DFT results

crystal & system & theory & remark & result \\
\hline
amorphous InGaZnO4 & O atom (bonded to 1 In, 1 Ga and 1 Zn; 2.72 Å from the defect) at an O vacancy holding one H (charge -1; as H on metal; the missing O was bonded to 2 Ga and 1 Zn; nearest metals Zn at 1.6 Å, Ga at 1.8 Å, Ga at 1.9 Å, Zn at 3.2 Å and In at 3.3 Å) & r2SCAN & such values missed their lab check; a learned potential made the glass; it may ionize in a larger cell; metals trap two of the electrons, and in HSE06 such forms are almost never as stable as charge +1 & ¹⁷O C_Q 4.12 MHz; quadrupolar asymmetry parameter η$_Q$ 0.74 \\
a-GaZnO (Ga:Zn = 2:1) & O atom (bonded to 3 Ga; 3.82 Å from the defect) at an O vacancy (charge +2; the missing O was bonded to 3 Ga; nearest metals Ga at 2.0 Å, Ga at 2.2 Å, Ga at 2.4 Å, Zn at 3.1 Å and Ga at 3.1 Å) & r2SCAN & such values missed their lab check; a learned potential made the glass & ¹⁷O C_Q 6.26 MHz; quadrupolar asymmetry parameter η$_Q$ 0.20 \\
a-GaZnO (Ga:Zn = 1:2) & O atom (bonded to 1 Ga and 3 Zn; 2.40 Å from the defect) at an O vacancy (charge +2; the missing O was bonded to 2 Ga and 2 Zn; nearest metals Zn at 1.6 Å, Zn at 2.1 Å, Ga at 2.4 Å, Ga at 2.9 Å and Zn at 3.1 Å) & r2SCAN & such values missed their lab check; a learned potential made the glass; includes a lasting rearrangement of the glass & ¹⁷O C_Q -1.46 MHz; quadrupolar asymmetry parameter η$_Q$ 0.80 \\
amorphous In-Ga-Zn-O (In:Ga:Zn = 3:1:2) & O atom (bonded to 2 In and 2 Zn; 2.94 Å from the defect) at interstitial H (charge -1; as H on metal; nearest metals In at 1.7 Å, Zn at 2.4 Å, Zn at 2.4 Å, Zn at 2.5 Å and In at 2.8 Å) & r2SCAN & such values missed their lab check; a learned potential made the glass; usually not the lowest form at this charge & ¹⁷O C_Q 1.41 MHz; quadrupolar asymmetry parameter η$_Q$ 0.36 \\
a-InZnO (In:Zn = 5:1) & O atom (bonded to 4 In at 2.09 to 2.39 Å), defect-free, quenched sample 2 & HSE06 on r²SCAN geometries & such values missed their lab check; a learned potential made the glass & ¹⁷O C_Q -1.19 MHz \\
amorphous In-Ga-Zn-O (In:Ga:Zn = 4:2:3) & O atom (bonded to 2 In and 1 Zn at 1.93 to 2.13 Å), defect-free, quenched sample 4 & HSE06 on r²SCAN geometries & such values missed their lab check; a learned potential made the glass & ¹⁷O C_Q 4.69 MHz \\
amorphous In-Ga-Zn-O (In:Ga:Zn = 2:1:1) & O atom (bonded to 2 Ga and 1 Zn; to 1 In, 2 Ga and 1 Zn without the defect; 2.75 Å from the defect) at an O vacancy holding one H (charge +1; as H on metal; the missing O was bonded to 2 Ga and 1 Zn; nearest metals Ga at 1.9 Å, Zn at 1.9 Å, Ga at 2.4 Å, Ga at 2.4 Å and Ga at 3.4 Å) & HSE06 on r²SCAN geometries & such values missed their lab check; a learned potential made the glass & ¹⁷O C_Q -3.47 MHz \\
a-InZnO (In:Zn = 1:2) & O atom (bonded to 3 In and 1 Zn; 3.92 Å from the defect) at interstitial H (charge +1; as a hydroxyl; nearest metals Zn at 2.3 Å, In at 2.6 Å, In at 2.8 Å, In at 2.9 Å and Zn at 3.2 Å) & LAK on r²SCAN geometries & such values missed their lab check; a learned potential made the glass & ¹⁷O C_Q -2.66 MHz \\
a-InGaO (In:Ga = 1:5) & O atom (bonded to 3 Ga; 3.21 Å from the defect) at interstitial H (charge -1; as a hydroxyl; nearest metals Ga at 2.6 Å, Ga at 2.6 Å, Ga at 2.7 Å, Ga at 2.8 Å and Ga at 2.8 Å) & LAK on r²SCAN geometries & such values missed their lab check; a learned potential made the glass; metals trap two of the electrons, and in HSE06 such forms are almost never as stable as charge +1; includes a lasting rearrangement of the glass & ¹⁷O C_Q 4.54 MHz \\
amorphous In-Ga-Zn-O (In:Ga:Zn = 2:1:2) & O atom (bonded to 3 In; to 3 In and 1 Ga without the defect; 2.63 Å from the defect) at an O vacancy holding one H (charge -1; as H on metal; the missing O was bonded to 2 In and 2 Zn; nearest metals In at 2.2 Å, In at 2.2 Å, Zn at 2.5 Å, Zn at 2.9 Å and Zn at 3.0 Å) & r2SCAN & such values missed their lab check; a learned potential made the glass; it may ionize in a larger cell; metals trap two of the electrons, and in HSE06 such forms are almost never as stable as charge +1; includes a lasting rearrangement of the glass; the sign means little, as η is near 1 & ¹⁷O C_Q 3.18 MHz; quadrupolar asymmetry parameter η$_Q$ 0.99 \\
amorphous In-Ga-Zn oxide (In:Ga:Zn = 1:2:1) & O atom (bonded to 1 In and 2 Ga at 1.85 to 2.14 Å), defect-free, quenched sample 4 & HSE06 on r²SCAN geometries & such values missed their lab check; a learned potential made the glass & ¹⁷O C_Q 5.02 MHz \\
In$_2$O$_3$ in the amorphous state & O atom (bonded to 4 In at 2.09 to 2.23 Å), defect-free, quenched sample 3 & r²SCAN with semicore states & such values missed their lab check; a learned potential made the glass & ¹⁷O C_Q -1.67 MHz \\